First-principles data

We ran DFT (LDA) on Sn2TeSe3 (C2/m, no. 12) and found that its mean atomic volume is 26.3 Å³/atom. When a sheet of α-GeSe (Pnma) (1 layer) is calculated with PET-OMAD-S (machine-learned potential) (remark: doubtful: it includes the strain energy of another functional's geometry), the ΔE_f is -0.17 eV atom⁻¹. We ran r2SCAN+D3(BJ) on the Sb_{Se} defect in Mo2S3Se (P-3m1, no. 164) (1 of 6 replaced) and found that its a-axis lattice constant is 3.200 Å, its c lattice constant is 25.18 Å, its mean distance between the dopant and its 3 nearest neighbours is 2.785 Å and its relative variation of the volume per atom is 0.671 %. When CaPbF4 (P21/m) is calculated with PBEsol+D3, the direction-averaged hole mass m_h (harmonic mean) is 2.683 mₑ.